DFT results

r²SCAN predicts that F on O's site in amorphous Ga-Zn oxide (Ga:Zn = 2:1) (charge -1, as a fluoride ion, with two electrons trapped near it, with F bonded to Ga at 1.85 Å, Zn at 2.29 Å) (remark: a learned potential made the glass) has a highest harmonic wavenumber of the defect's atoms, with the host held of 453 cm-1 and a Bader charge of that F of -0.79 e.
HSE06 gives an O vacancy with 2 N in place of 2 O beside it near the interface of amorphous Al2O3 on β-Ga2O3(-201) (depth 1.1 Å in β-Ga₂O₃ (from interface 1)) (remark: one site in one model; this method missed its lab check) an isotropic N-14 hyperfine coupling of the atom with the most spin (charge state -1) of 23.4 MHz.
rev-vdW-DF2 predicts that the band of the Mo-N stretch of NH2 bonded to Mo (mixed with the motion of the slab's own bonds; one mode per cell) at the reacting site after the step O-MoOCl3* + NH3 → O-MoOCl2(NH2)* + HCl (earlier: MoOCl4 binds at O-H and loses Cl as HCl) on α-cristobalite SiO₂(101) with a single-silanol density of 4.9 nm⁻² (simulation cell of 1.6 nm²) (remark: not checked against measurements; the product may have lower forms; less sure, as it couples to atoms that were held) has an infrared intensity (per cell, field normal to the surface) of 0.0 km/mol.
HISS predicts that the point defect Ru_Zn in zinc oxide (total spin moment of 1 μB in the +3 charge state and 0 μB in the +2 charge state) (remark: such values missed their lab check) has a relaxation energy (charge +3, from the geometry of charge +2) of 0.87 eV, a Huang Rhys factor (charge +3, from the geometry of charge +2) of 24, an effective phonon energy (charge +3, along the +3/+2 configuration coordinate) of 32 meV, a relaxation energy (charge +2, from the geometry of charge +3) of 0.97 eV, a Huang Rhys factor (charge +2, from the geometry of charge +3) of 25 and an effective phonon energy (charge +2, along the +3/+2 configuration coordinate) of 34 meV.
HSE06 gives the C_O-Sn_Hf associate in monoclinic hafnia (charge -1, spin 1/2, on the O site with 4 Hf at a mean 2.20 Å, about C1 symmetry, nucleus: Hf with 6 O at 2.05 to 2.28 Å and 1 C at 2.31 Å, 2.31 Å from the atom with the most spin) (remark: this charge is never the stable one) a net spin on the atom (in its Voronoi cell) of 0.073 electrons, a net s spin on the atom (in its PAW sphere) of 0.003 electrons, a net p spin on the atom (in its PAW sphere) of 0.008 electrons and a net d spin on the atom (in its PAW sphere) of 0.054 electrons.
HSE06 predicts that V_O in a-In-Ga-O (In:Ga = 2:1) (remark: a learned potential made the glass; not checked against measurements; the RPA puts such levels lower in energy; some of its traps are shallow in r2SCAN, and may ionise in a larger cell; leaves out sites that trap nothing; at some sites another trap is over 1 eV lower) has a standard deviation over sites of the transition level (+2/0) of 0.37 eV.
r2SCAN+rVV10 gives a free-standing fluorite (Fm-3m) CeO₂(111) slab with 6 cation layers (1×2 cell, bare, 2 Gd on Ce sites and 1 O vacancy per 102 Å² cell, dopants in the outermost cation layer) (remark: not checked against measurements) a solution energy (taking up bixbyite Gd2O3 and giving off fluorite CeO2) of 0.204 eV per Gd and a change on doping in the vacuum-level step (face near the dopants minus far face) of -0.31 eV.
HSE06 predicts that the Hf_Si-Si_N associate in beta-silicon nitride (charge 0, spin 1/2, on the N site with 3 Si at a mean 1.74 Å, about C1 symmetry, nucleus: Hf with 4 N at 2.02 to 2.83 Å, part of the defect, 2.68 Å from the atom with the most spin) (remark: the isotropic part lacks core polarization) has a principal ¹⁷⁷Hf hyperfine value (smallest in size) of -3.39 MHz, a principal ¹⁷⁷Hf hyperfine value (middle in size) of -16.6 MHz and a principal ¹⁷⁷Hf hyperfine value (largest in size) of 27.9 MHz.
rev-vdW-DF2//r2SCAN+rVV10 predicts that the reaction O-H* + Hf(NMe2)4 → O-Hf(NMe2)3* + HNMe2 (first ligand exchange) on hydroxylated rutile-phase SnO₂(110) bearing 4.7 terminal and 4.7 bridging OH groups per nm² (surface supercell of 1.29 nm²) (remark: not checked against measurements; charge probably enters the slab's conduction band, so it's sensitive to the k-mesh and method; sensitive to the slab's thickness) has a reaction energy (from the separated reactants to the separated products) of -1.63 eV and a desorption energy of the gaseous product of 0.26 eV.
HSE06-D3(BJ)//r2SCAN+rVV10 gives the reaction O-Ti(OiPr)3* + H2O → O-Ti(OH)(OiPr)2* + iPrOH (co-reactant's ligand exchange; following O-H* + Ti(OiPr)4 → O-Ti(OiPr)3* + iPrOH; the grafted Ti is bonded to two O of the surface) on hydroxylated monoclinic ZrO2(-111), with 4.5 bridging OH per nm² (1.33 nm² cell) a lowest unoccupied level of the slab (after the step, with any gaseous product gone, relative to vacuum) of -1.56 eV.
HSE06 on r2SCAN geometries predicts that the nearest metal to an H on metal at an O vacancy holding two H (charge 0) in amorphous In-Ga-Zn-O (In:Ga:Zn = 3:2:1) (remark: such values missed their lab check; a learned potential made the glass; some sites include a lasting rearrangement of the glass) has a size of the quadrupole coupling C_Q of ⁷¹Ga (mean over 9 sites where that is Ga) of 16.9 MHz, a size of the quadrupole coupling C_Q of ⁷¹Ga (lowest of 9 sites where that is Ga) of 4.8 MHz, a size of the quadrupole coupling C_Q of ⁷¹Ga (highest of 9 sites where that is Ga) of 38.8 MHz and a scatter (1σ) of the size of the quadrupole coupling C_Q of ⁷¹Ga (over 9 sites where that is Ga) of 10.8 MHz.
HSE06 gives the Cd_Ga-Ge_Ga associate in gallium nitride (ground-state structure at each charge state q) (remark: not checked against measurements) a change in formation energy at a hydrostatic volume change of -1.5% (charge 0) of 133 meV, a change in formation energy at a hydrostatic volume change of +1.5% (charge 0) of -129 meV, a change in formation energy at -2% biaxial strain in the (001) plane (charge 0) of 277 meV, a change in formation energy at +2% biaxial strain in the (001) plane (charge 0) of -282 meV, a change in formation energy at -1% strain under uniaxial stress along [100] in the most favourable orientation (charge 0) of 41 meV and a change in formation energy at +1% strain under uniaxial stress along [100] in the most favourable orientation (charge 0) of -57 meV.